{"formula": "thallium tin trichloride", "sg": "P-1", "case": "neutral Sn self-interstitial (Sn_i), 30 atoms per supercell, pure elements as reference", "xc": "DFT-LDA", "formation energy E_f [eV]": 1.55}
{"formula": "Mg3Pb5S8", "sg": "Amm2", "case": "neutral Pb vacancy defect (Vac_Pb) (site 2 of 4), 32 atoms per supercell, pure elements as reference", "xc": "DFT-LDA", "remark": "doubtful: it includes the strain energy of another functional's geometry", "formation energy E_f [eV]": 2.17}
{"formula": "ThOs2", "sg": "Fd-3m", "case": "neutral Os vacancy, 24-atom cell, Os-rich", "xc": "r2SCAN meta-GGA", "formation energy E_f [eV]": 1.90}
{"formula": "BaIrPtGa2", "sg": "P4/nmm", "case": "neutral Ga vacancy defect (Vac_Ga) (5-fold site), 30 atoms per supercell, pure elements as reference", "xc": "DFT (PBEsol)", "formation energy E_f [eV]": 2.84}
{"formula": "Pt3Cu2", "sg": "P4/m", "case": "neutral Pt vacancy defect (Vac_Pt) (next to 6 Cu and 6 Pt), Pt-rich case, periodic cell with 30 atoms", "xc": "DFT (PBEsol)", "formation energy E_f [eV]": 1.46}
{"formula": "NbPt8", "sg": "I4/mmm", "case": "neutral Pt vacancy defect (Vac_Pt) (next to 1 Nb and 11 Pt), Pt-rich case, periodic cell with 27 atoms", "xc": "MACE-MPA-0 (machine-learned potential)", "formation energy E_f [eV]": 1.51}
{"formula": "ordered Ge0.4Si0.6", "sg": "I-4m2", "case": "neutral Si self-interstitial (Si_i), Ge-rich case, periodic cell with 30 atoms", "xc": "r2SCAN meta-GGA", "formation energy E_f [eV]": 4.11}
{"formula": "ordered Cd0.125Zn0.875Te", "sg": "P3m1", "case": "neutral Te vacancy defect (Vac_Te) (site 4 of 8), 48 atoms per supercell, pure elements as reference", "xc": "PET-OMAD-S+D3(BJ) (machine-learned potential)", "formation energy E_f [eV]": 1.67}
{"formula": "Ta3W2Mo3P8", "sg": "Pm", "case": "neutral P vacancy defect (Vac_P) (site 8 of 8), 32 atoms per supercell, pure elements as reference", "xc": "PET-MAD-S 1.6 (machine-learned potential)", "formation energy E_f [eV]": 3.03}
{"formula": "Hf4C3Ge", "sg": "P6_3/mmc", "case": "neutral Hf vacancy defect (Vac_Hf) (3-fold site), 48 atoms per supercell, pure elements as reference", "xc": "r2SCAN-L", "remark": "doubtful: it includes the strain energy of another functional's geometry", "formation energy E_f [eV]": 4.94}
{"formula": "Cd3Zn2S3Te2", "sg": "I-4m2", "case": "neutral Cd vacancy defect (Vac_Cd) (next to 4 S), 30 atoms per supercell, pure elements as reference", "xc": "r2SCAN meta-GGA", "formation energy E_f [eV]": 3.76}
{"formula": "Pb5Sn2Se6Te", "sg": "P1", "case": "neutral Pb vacancy defect (Vac_Pb) (site 1 of 5), 28 atoms per supercell, pure elements as reference", "xc": "HSE06 hybrid DFT", "remark": "doubtful: it includes the strain energy of another functional's geometry", "formation energy E_f [eV]": 1.38}
{"formula": "Y3PtPd2In3", "sg": "P31m", "case": "neutral Y vacancy, 27-atom cell, from the pure elements", "xc": "r2SCAN+SOC", "remark": "doubtful: it includes the strain energy of another functional's geometry", "formation energy E_f [eV]": 3.28}
{"formula": "ZnPbTi4N2", "sg": "P-6m2", "case": "neutral Ti vacancy defect (Vac_Ti) (site 1 of 2), 32 atoms per supercell, pure elements as reference", "xc": "r2SCAN meta-GGA", "remark": "doubtful: it includes the strain energy of another functional's geometry", "formation energy E_f [eV]": 3.35}
{"formula": "SnGe7Se7Te", "sg": "Pmm2", "case": "neutral Se vacancy (site 4 of 5), 32-atom cell, from the pure elements", "xc": "DFT-LDA", "remark": "doubtful: it includes the strain energy of another functional's geometry", "formation energy E_f [eV]": 2.35}
{"formula": "Ca2Rh4InGa3", "sg": "P-4m2", "case": "neutral In-on-Rh antisite defect (In_Rh) (site 1 of 3), 30 atoms per supercell, pure elements as reference", "xc": "DFT (PBEsol)", "formation energy E_f [eV]": 1.47}